{"formula": "bare Mo(110) as against amorphous SiO2 with 4.1 × 10¹⁴ OH/cm²", "case": "initial uptake of bis(ethylbenzene)molybdenum after the inhibitor pyridine (100 Pa; a layer with a one-molecule gap in each cell wherever it stays), precursor pressure of 10 Pa", "xc": "transition-state theory on r2SCAN+rVV10 (no better than guessing on published processes)", "remark": "this method missed its lab check on sticking probabilities; first steps on ideal surfaces, not a film's selectivity; one patch of a glass that a learned potential made; the limits are for a further step that takes 1 s or no time; the slab has a lower form; this approach missed its lab check on selectivity; uptake on Mo(110) is rough; uptake on SiO2 is rough", "lower bound on log10 of the ratio of uptake rates, Mo(110) to SiO2, at 150 °C": -11.2, "lower bound on log10 of the ratio of uptake rates, Mo(110) to SiO2, at 250 °C": -9.1, "lower bound on log10 of the ratio of uptake rates, Mo(110) to SiO2, at 350 °C": -7.7, "orders of magnitude by which uptake on Mo(110) is faster than on SiO2 at 150 °C, upper limit": -9.7, "orders of magnitude by which uptake on Mo(110) is faster than on SiO2 at 250 °C, upper limit": -5.3, "orders of magnitude by which uptake on Mo(110) is faster than on SiO2 at 350 °C, upper limit": -2.2}